Calculations on the (110) surface plane of Al3TaTi2 (space group Pmmm, #47) (thickness t = 9.2 Å) with DFT (PBEsol) yield a mean distance to the closest neighbouring atom of 2.754 angstrom, a geometric slab thickness excluding atomic radii of 7.239 angstrom and a shortest interatomic contact of 2.719 angstrom. Calculations on the (11-20) surface plane of hexagonal antiperovskite Ba3NSb (thickness t = 15.2 Å) with DFT (PBE) yield a mean distance to the closest neighbouring atom of 2.842 angstrom, a geometric slab thickness excluding atomic radii of 14.51 angstrom and a shortest interatomic contact of 2.540 angstrom.